crystal & symmetry & system & functional & remark & result \\
\hline
SiC(ads) on NiSi$_{2}$(111) with Si termination & - & - & r²SCAN+rVV10//rev-vdW-DF2 & the same calculation in rev-vdW-DF2 missed its lab check & formation energy E$_{f}$ with respect to gaseous CH$_{4}$, SiH$_{4}$ and H$_{2}$ 3.17 eV \\
Ruddlesden-Popper phase Sr$_{2}$HfO$_{4}$ & - & fully relaxed, space group P42/ncm & r²SCAN+rVV10 & not checked against measurements & mean bond distance around Sr 2.627 Å; minimum bond length around Sr 2.404 Å; effective coordination number (ECoN) of Sr 6.6; Δr$_{max}$(Sr) from the ideal site 0.13 Å; mean bond distance around Hf 2.071 Å; minimum bond length around Hf 2.051 Å \\
wurtzite GaN co-doped with Zn (16.7% of cation sites) and Hf (16.7% of cation sites) & - & (0001)-oriented film at 0% biaxial strain, single Ga$_{32}$Zn$_{8}$Hf$_{8}$N$_{48}$ special quasirandom structure & PBEsol & not checked against measurements & ε$_{⊥}$^S (static, E ⊥ c) 11.40; static relative permittivity ε$_{r}$ along c at constant strain 14.25 \\
amorphous SiO2 with 4.1 OH per nm² & - & N atom (in C10H31N5Ta; bonded to H, 2 C and Ta) of reacted Ta(NMe2)5 (turned into C10H31N5Ta (with H from the slab, on O)), coverage 0.69 per nm² & r²SCAN ΔSCF on r²SCAN+rVV10 geometries & not checked against measurements; one small patch, and a learned potential made the glass; the surface is metastable, as it has a lower form; other products may be lower & core-level N 1s binding-energy shift (relative to N bonded to 2 C and Ta in gaseous Ta(NMe2)5, the mean over its unlike such atoms) 2.08 eV; initial-state part of the N 1s shift (relative to N bonded to 2 C and Ta in gaseous Ta(NMe2)5, the mean over its unlike such atoms) 2.07 eV; final-state (screening) part of the N 1s shift (relative to N bonded to 2 C and Ta in gaseous Ta(NMe2)5, the mean over its unlike such atoms) 0.01 eV \\
pristine (010) facet of Pnma NiSi (smallest lattice constant b) & - & C atom (in C2H3O; bonded to O and C, and to Si and Ni of the surface) of reacted acetic acid (split into C2H3O (on Ni and Si) and OH (on Si)), surface coverage 0.89 nm⁻² & RPBE ΔSCF on r²SCAN+rVV10 geometries & its lab check passed, but had no case like this; the thin slab distorts; the surface is metastable, as it has a lower form; other products may be lower & carbon 1s electron binding energy below the Fermi level after calibration against a single experimental peak 284.37 eV \\
P42/nmc-phase Hf$_{0.5}$Zr$_{0.5}$O$_{2}$ with 3.12% Gd and 3.12% Sc cation substitution, compensated by vacancies on 1.56% of the O sites & - & stress-free, Hf$_{15}$Zr$_{15}$GdScO$_{63}$ SQS supercell, one configuration & r²SCAN+rVV10 & - & Sc effective coordination number 6.0; mean bond length around Sc 2.139 Å; O effective coordination number 3.4; mean bond length around O 2.152 Å \\
*CHNH$_{2}$ → *CNH$_{2}$ + *H on TaSi$_{2}$(10$\bar{1}$2) (Si-terminated) & - & - & harmonic transition-state theory on r²SCAN+rVV10//rev-vdW-DF2 & the same calculation in rev-vdW-DF2 missed its lab check on barriers; the surface itself rearranges & log₁₀ of the forward rate constant k$_{f}$ (s⁻¹) at 200 °C 4.3; log₁₀ of the forward rate constant k$_{f}$ (s⁻¹) at 300 °C 5.9; log₁₀ of the forward rate constant k$_{f}$ (s⁻¹) at 400 °C 7.0; base-10 logarithm of the per-site reverse rate constant in s⁻¹ at 300 °C and unit coverages 4.6 \\
CaF2 & Fm-3m & As on Ca's site & HSE06 & this charge state isn't settled & nearest-neighbour As–F distance, charge state +3 1.71 Å; distance of the As atom from the lattice site, charge +3 0.49 Å; nearest-neighbour As–F distance, charge state +1 1.96 Å; distance of the As atom from the lattice site, charge +1 0.26 Å; nearest-neighbour As–F distance, charge state 0 2.11 Å; distance of the As atom from the lattice site, charge 0 0.01 Å \\
gaseous Nb(NMe2)⁺ & - & quartet, cation of: (dimethylamido)niobium & r²SCAN-D4//ωB97X-D3(BJ) & the doublet is spin-contaminated, so the true gap may differ much & electronic energy of the doublet relative to the quartet 0.52 eV \\
clean Si(001)-(2×1) surface with As as the topmost atomic layer & - & reaction 2 As (top layer) → As2(g) + a dimer vacancy (desorption of a group V dimer) at the two atoms of one dimer (bare As and bare As), slab model with a 2.36 nm² lateral cell & RPBE//r²SCAN+rVV10 & not checked against measurements; for the first to leave a perfect terrace; its electronic state is in doubt; no saddle was found & activation barrier 5.42 eV \\
amorphous phase of In-Ga-Zn-O with 1:3:6 cation stoichiometry & - & O atom (bonded to 1 Ga and 2 Zn; 2.96 Å from the defect) at interstitial H (charge +1; as a hydroxyl; nearest metals Zn at 2.4 Å, Zn at 2.5 Å, Zn at 2.7 Å, Ga at 2.9 Å and In at 2.9 Å) & r2SCAN & such values missed their lab check; a learned potential made the glass & ¹⁷O quadrupole coupling C_Q (eQV_zz/h) 4.87 MHz; asymmetry parameter η of the electric field gradient tensor 0.68 \\
anatase TiO$_{2}$ co-doped with 2 Ga on Ti and 2 Cl on O sites per 8 formula units & - & stress-free P21 structure, lowest-energy arrangement identified, parent anatase axes, a ≤ b & PBEsol on r²SCAN+rVV10 geometries & this method missed its lab check; the anatase cell is probably only metastable & electronic contribution to the permittivity along a 5.67; ε^∞_bb 5.67; optical dielectric constant along the c axis 5.11 \\
a-Si$_{3}$N$_{4}$ slab terminated by NH$_{2}$ (4.3 nm⁻²) and NH (4.3 nm⁻²) & - & dicarbonyl(cyclopentadienyl)(ethyl)ruthenium adsorbed, 1.16 nm² of surface per supercell & transition-state theory on optB88-vdW//r²SCAN+rVV10 & not checked against measurements; one patch of a glass that a learned potential made; the slab has a lower form & Arrhenius activation energy for molecular desorption (250 °C) 0.82 eV; log10 k$_{des}$ (k$_{des}$ in s⁻¹) for desorption of the intact molecule at 150 °C 7.9; log10 k$_{des}$ (k$_{des}$ in s⁻¹) for desorption of the intact molecule at 250 °C 9.8; log10 k$_{des}$ (k$_{des}$ in s⁻¹) for desorption of the intact molecule at 350 °C 11.0; log10 k$_{des}$ (k$_{des}$ in s⁻¹) for desorption of the intact molecule at 450 °C 11.9 \\
aqueous Si-C bond breaking with water as the reactant (Si(OH)$_{3}$-CH$_{2}$CH$_{2}$SiH$_{3}$ cluster for SiC or SiCO) & - & pure water, 3 explicit water molecules added, direct reaction, no adduct formed & ωB97M-V/SMD//B3LYP-D4 & this method missed its lab check & Gibbs free energy of the reactant complex relative to the separated reactants at 25 °C 15.7 kJ mol⁻¹; Gibbs energy of the transition state relative to the separated reactants (Si-O forms, Si-C breaks and 4 H transfers, 25 °C) 200.6 kJ/mol; ΔG of the product complex vs. separated reactants (25 °C) -79.3 kJ mol⁻¹ \\
bixbyite Y$_{2}$O$_{3}$ & - & Hf$_{Y}$, ground-state structure at each charge state q & r2SCAN & the supercell may bias an open shell's anisotropy; not checked against measurements & minimum dE_f/dε over defect orientations for biaxial tensile strain in the (001) plane, charge state 0 44 meV/%; upper bound over defect orientations of the formation energy change per unit tensile biaxial strain in the (001) plane, defect charge 0 54 meV/%; minimum ∂E$_{form}$/∂ε over orientations, uniaxial tension along [110] with lateral relaxation, charge state 0 0 meV/%; maximum ∂E$_{form}$/∂ε over orientations, uniaxial tension along [110] with lateral relaxation, charge state 0 41 meV/% \\
the gas-phase ion-pair formation e⁻ + SiMe2(NH2)2 → SiMe2(NH2)⁺ + NH2⁻ + e⁻ & - & - & r²SCAN-D4//ωB97X-D3(BJ) & not checked against measurements & 0 K thermochemical threshold energy 9.62 eV \\